Simulation summary

Compound	Functional	Remark	log10 of the rate per molecule in s⁻¹ at a co-reactant partial pressure of 100 Pa and 200 °C	log10 of the rate per molecule in s⁻¹ at a co-reactant partial pressure of 100 Pa and 300 °C	log10 of the rate per molecule in s⁻¹ at a co-reactant partial pressure of 100 Pa and 400 °C
gas-phase reaction AsH2(tBu) + H2O → AsH2(OH) + isobutane	transition-state theory on CCSD(T)//PBE0-D3(BJ)	not checked against measurements; the barrier from the reactants' complex may be much higher	-27.9	-22.6	-18.8
gas-phase reaction TiI4 + H2O → TiI3(OH) + HI	transition-state theory on PBE0-D3(BJ)	not checked against measurements; the barrier from the reactants' complex may be much higher	-0.6	0.1	0.7